Computed values

## Ba2Cd(OH)6 (space group P21/c)
r²SCAN results
distance to the next valence band: 0.03 eV